Compound & Case & Functional & Remark & Result \\
\hline
the reaction Ru(Me-amd)2(CO)2* → Ru(CH3NC(CH3)NCH2)(Me-amd)(CO)2* + H* on Ru(0001) & Me-amd: N,N'-dimethylacetamidinate & harmonic transition-state theory on optB88-vdW//rev-vdW-DF2 & the same calculation in rev-vdW-DF2 missed its lab check on barriers & log10 of the forward rate constant in s⁻¹ (200 °C) 9.0; log10 of the forward rate constant in s⁻¹ (300 °C) 9.7; log10 of the forward rate constant in s⁻¹ (400 °C) 10.3; log10 of the backward rate constant in s⁻¹ (300 °C, per site at unit coverages) 5.5 \\
Ge(111) with one H on each top Ge atom & etch step (*Ge)SiCl3 + Cl(g) → *Ge• + SiCl4(g) (Cl• breaking the last Si-Ge back bond, from the Si side), 1.25 nm² surface cell & HSE06-D3(BJ)//r2SCAN+rVV10 with a ωB97M-V cluster correction & not checked against measurements; its electronic state is in doubt; the gas has taken charge in one state, which semilocal DFT tends to put too low; without the halogen atom's spin-orbit coupling & adsorption energy before reaction (negative if bound) -0.22 eV \\
baddeleyite-type hafnium(IV) oxide & Y$_{\mathrm{Hf}}$-La$_{\mathrm{Hf}}$ associate, charge -1, spin 1/2, about C1 symmetry, nucleus: Hf with 7 O at 2.04 to 2.22 Å, 3.0 Å from the atom with the most spin & PBEsol on HSE06 geometries & this charge is never the stable one; the isotropic part lacks core polarization & isotropic ¹⁷⁷Hf hyperfine coupling a -6.02 MHz; axial ¹⁷⁷Hf hyperfine coupling b (A∥ = a + 2b) -0.29 MHz \\
gaseous SbOBr & name: bromooxoantimony & G0W0@ωB97X-D3(BJ)//ωB97X-D3(BJ) & not checked against measurements & binding energy of occupied level 2 (counted from the highest, with levels of like energy grouped) 10.8 eV; binding energy of occupied level 3 (counted from the highest, with levels of like energy grouped) 11.9 eV; binding energy of occupied level 4 (counted from the highest, with levels of like energy grouped) 12.1 eV; binding energy of occupied level 5 (counted from the highest, with levels of like energy grouped) 12.9 eV; binding energy of occupied level 6 (counted from the highest, with levels of like energy grouped) 17.3 eV; binding energy of occupied level 7 (counted from the highest, with levels of like energy grouped) 24.3 eV \\